{"compound": "As1 Au1 Br6 Cs2", "space_group": "No. 225", "system": "cell parameters taken from Cs2AuAsCl6", "method": "DFT (PBE)", "average DOS within approximately ±0.2 eV of the Fermi level [states/eV per atom]": 0.109}